Calculated properties

- indium(III) selenide (Imm2, #44), CB electrons: HSE06 + spin-orbit coupling Seebeck coefficient at 600 K (doping 1e+18 per cm³) -339 μV/K, Seebeck coefficient at 600 K (doping 1e+19 per cm³) -159 μV/K, Seebeck coefficient at 600 K (doping 1e+20 per cm³) -50 μV/K
- YCu2InO4 (P-3m1), holes: r2SCAN + spin-orbit coupling (remark: The undoped crystal's own electrons and holes change the coefficient by 10 μV/K or more up to 10¹⁸ per cm³ at 600 K and up to 10¹⁹ at 900 K, and the second set's often at heavier doping and lower temperature too. Those values, of which some even have their sign reversed, hang on the gap, and on giving electrons and holes the same relaxation time. r2SCAN usually makes a gap too narrow. HSE06 gives these bands a gap of 1.89 eV) Seebeck coefficient at 600 K (doping 1e+18 per cm³) 832 μV/K, Seebeck coefficient at 600 K (doping 1e+19 per cm³) 659 μV/K, Seebeck coefficient at 600 K (doping 1e+20 per cm³) 461 μV/K, Seebeck coefficient at 600 K (doping 1e+21 per cm³) 261 μV/K
- Cs2Pd3S4 (Fmmm, #69), CB electrons: r2SCAN + spin-orbit coupling Seebeck coefficient at 600 K (doping 1e+18 per cm³) -749 μV/K, Seebeck coefficient at 600 K (doping 1e+19 per cm³) -550 μV/K, Seebeck coefficient at 600 K (doping 1e+20 per cm³) -352 μV/K, Seebeck coefficient at 600 K (doping 1e+21 per cm³) -158 μV/K
- wurtzite-stannite copper zinc silicon selenide, CB electrons: HSE06 + spin-orbit coupling Seebeck coefficient at 600 K (doping 1e+18 per cm³) -353 μV/K, Seebeck coefficient at 600 K (doping 1e+19 per cm³) -171 μV/K, Seebeck coefficient at 600 K (doping 1e+20 per cm³) -78 μV/K
- BiSeTe (C2/m, #12), CB electrons: r2SCAN + spin-orbit coupling (remark: The undoped crystal's own electrons and holes change the coefficient by 10 μV/K or more up to 10¹⁸ per cm³ at 300 K, up to 10¹⁹ at 600 K and up to 10²⁰ at 900 K, and the second set's often at heavier doping and lower temperature too. Those values hang on the gap, and on giving electrons and holes the same relaxation time. r2SCAN usually makes a gap too narrow. HSE06 gives these bands a gap of 0.33 eV) Seebeck coefficient at 600 K (doping 1e+18 per cm³) -3 μV/K, Seebeck coefficient at 600 K (doping 1e+19 per cm³) -238 μV/K, Seebeck coefficient at 600 K (doping 1e+20 per cm³) -230 μV/K, Seebeck coefficient at 600 K (doping 1e+21 per cm³) -88 μV/K
- scheelite-type ScVO4 (I41/a), holes: r2SCAN + spin-orbit coupling Seebeck coefficient at 600 K (doping 1e+18 per cm³) 811 μV/K, Seebeck coefficient at 600 K (doping 1e+19 per cm³) 612 μV/K, Seebeck coefficient at 600 K (doping 1e+20 per cm³) 414 μV/K, Seebeck coefficient at 600 K (doping 1e+21 per cm³) 220 μV/K
- orthorhombic dicalcium silicide, hole-type charge carriers: r2SCAN + spin-orbit coupling (remark: The undoped crystal's own electrons and holes change the coefficient by 10 μV/K or more up to 10¹⁸ per cm³ at 600 K and up to 10¹⁹ at 900 K, and the second set's often at heavier doping and lower temperature too. Those values, of which some even have their sign reversed, hang on the gap, and on giving electrons and holes the same relaxation time. r2SCAN usually makes a gap too narrow. HSE06 gives these bands a gap of 0.71 eV) Seebeck coefficient at 600 K (doping 1e+18 per cm³) 459 μV/K, Seebeck coefficient at 600 K (doping 1e+19 per cm³) 366 μV/K, Seebeck coefficient at 600 K (doping 1e+20 per cm³) 181 μV/K, Seebeck coefficient at 600 K (doping 1e+21 per cm³) 58 μV/K
- M'-type lutetium tantalate, hole-type charge carriers: r2SCAN + spin-orbit coupling Seebeck coefficient at 600 K (doping 1e+18 per cm³) 792 μV/K, Seebeck coefficient at 600 K (doping 1e+19 per cm³) 594 μV/K, Seebeck coefficient at 600 K (doping 1e+20 per cm³) 398 μV/K, Seebeck coefficient at 600 K (doping 1e+21 per cm³) 219 μV/K
- B2Ba2S6Sr (C2/m, #12), CB electrons: HSE06 + spin-orbit coupling Seebeck coefficient at 600 K (doping 1e+18 per cm³) -597 μV/K, Seebeck coefficient at 600 K (doping 1e+19 per cm³) -401 μV/K, Seebeck coefficient at 600 K (doping 1e+20 per cm³) -222 μV/K, Seebeck coefficient at 600 K (doping 1e+21 per cm³) -99 μV/K
- sodium gallate (Pna21, #33), hole-type charge carriers: r2SCAN + spin-orbit coupling Seebeck coefficient at 600 K (doping 1e+18 per cm³) 828 μV/K, Seebeck coefficient at 600 K (doping 1e+19 per cm³) 630 μV/K, Seebeck coefficient at 600 K (doping 1e+20 per cm³) 433 μV/K, Seebeck coefficient at 600 K (doping 1e+21 per cm³) 242 μV/K
- Ga3Ir (P42/mnm, #136), CB electrons: r2SCAN + spin-orbit coupling (remark: The undoped crystal's own electrons and holes change the coefficient by 10 μV/K or more up to 10¹⁹ per cm³ at 300 K, up to 10²⁰ at 600 K and up to 10²⁰ at 900 K, and the second set's often at heavier doping and lower temperature too. Those values, of which some even have their sign reversed, hang on the gap, and on giving electrons and holes the same relaxation time. HSE06 gives these bands no gap) Seebeck coefficient at 600 K (doping 1e+18 per cm³) 8 μV/K, Seebeck coefficient at 600 K (doping 1e+19 per cm³) -6 μV/K, Seebeck coefficient at 600 K (doping 1e+20 per cm³) -101 μV/K, Seebeck coefficient at 600 K (doping 1e+21 per cm³) -88 μV/K
- MgHg2Te3 (Cmc21), electrons: r2SCAN + spin-orbit coupling (remark: The undoped crystal's own electrons and holes change the coefficient by 10 μV/K or more up to 10¹⁸ per cm³ at 900 K, and the second set's often at heavier doping and lower temperature too. Those values hang on the gap, and on giving electrons and holes the same relaxation time. r2SCAN usually makes a gap too narrow. HSE06 gives these bands a gap of 0.83 eV) Seebeck coefficient at 600 K (doping 1e+18 per cm³) -262 μV/K, Seebeck coefficient at 600 K (doping 1e+19 per cm³) -108 μV/K
- rock salt scandium bismuthide, hole-type charge carriers: r2SCAN + spin-orbit coupling (remark: The undoped crystal's own electrons and holes change the coefficient by 10 μV/K or more up to 10²¹ per cm³ at 300 K, up to 10²¹ at 600 K and up to 10²¹ at 900 K, and the second set's often at heavier doping and lower temperature too. Those values, of which some even have their sign reversed, hang on the overlap, and on giving electrons and holes the same relaxation time. r2SCAN can close a real gap. HSE06 gives these bands no gap) Seebeck coefficient at 600 K (doping 1e+18 per cm³) -11 μV/K, Seebeck coefficient at 600 K (doping 1e+19 per cm³) -11 μV/K, Seebeck coefficient at 600 K (doping 1e+20 per cm³) -11 μV/K, Seebeck coefficient at 600 K (doping 1e+21 per cm³) -5 μV/K
- F2O4Pb2Se (C2/c, #15), hole-type charge carriers: HSE06 + spin-orbit coupling Seebeck coefficient at 600 K (doping 1e+18 per cm³) 653 μV/K, Seebeck coefficient at 600 K (doping 1e+19 per cm³) 454 μV/K, Seebeck coefficient at 600 K (doping 1e+20 per cm³) 256 μV/K, Seebeck coefficient at 600 K (doping 1e+21 per cm³) 74 μV/K
- alpha-beryllium bromide, hole-type charge carriers: HSE06 + spin-orbit coupling Seebeck coefficient at 600 K (doping 1e+18 per cm³) 778 μV/K, Seebeck coefficient at 600 K (doping 1e+19 per cm³) 580 μV/K, Seebeck coefficient at 600 K (doping 1e+20 per cm³) 383 μV/K, Seebeck coefficient at 600 K (doping 1e+21 per cm³) 195 μV/K
- lithium arsenate (Pmn21, #31), CB electrons: HSE06 + spin-orbit coupling Seebeck coefficient at 600 K (doping 1e+18 per cm³) -513 μV/K, Seebeck coefficient at 600 K (doping 1e+19 per cm³) -317 μV/K, Seebeck coefficient at 600 K (doping 1e+20 per cm³) -139 μV/K